DFT results

Cu₂MgSnTe₄ (I4̄, no. 82), substitutional lithium impurity at the magnesium site; hybrid DFT (HSE06); (0/-) defect level above the top of the valence band 0.05 eV; (0/-) defect level below the bottom of the conduction band 0.66 eV
In₂Te₂Se (Cc, no. 9), tellurium-on-indium antisite, Wyck. 4a, frac. coords. 0.05 0.26 0.51; hybrid DFT (HSE06); (0/-) defect level above the top of the valence band 0.84 eV; (0/-) defect level below the bottom of the conduction band 0.85 eV
Ag₂SnTeS₂ (Imm2, no. 44), substitutional antimony impurity at the tin site; r2SCAN+rVV10 with HSE06 band edges; (+/0) defect level above the top of the valence band 0.42 eV; (+/0) defect level below the bottom of the conduction band 0.51 eV; (0/-) defect level above the top of the valence band 0.86 eV; (0/-) defect level below the bottom of the conduction band 0.07 eV
SrGa₂Si₂O₈ (P2₁/c, no. 14), substitutional lithium impurity at the strontium site; hybrid DFT (HSE06) (remark: further charges may be stable); (0/-) defect level above the top of the valence band 0.82 eV; (0/-) defect level below the bottom of the conduction band 5.15 eV
TmAgSe₂ (P2₁2₁2₁, no. 19), interstitial silver; r2SCAN with HSE06 band edges (remark: 4f levels left out); (+/0) defect level above the top of the valence band 2.01 eV; (+/0) defect level below the bottom of the conduction band 0.04 eV
Sb4Se3S3 (Pmc21), interstitial H; r2SCAN+rVV10 with HSE06 band edges; (+/-) defect level above the top of the valence band 1.11 eV; (+/-) defect level below the bottom of the conduction band 0.38 eV
monoclinic hafnium dioxide (P2₁/c, no. 14), hydrogen in an interstitial position neighboring a substitutional barium impurity at the hafnium site; PBE0; (-/3-) defect level above the top of the valence band 4.73 eV
hafnium zirconate (HfZrO₄) (Pc, no. 7), substitutional silicon impurity at the hafnium site neighboring a substitutional scandium impurity at the hafnium site, modeled as an ordered alloy; DFT (r2SCAN) (remark: some electrons of Sc_Hf–Si_Hf(-2) may be the host's own; some electrons of Sc_Hf–Si_Hf(-3) may be the host's own); (2-/3-) defect level above the top of the valence band 4.47 eV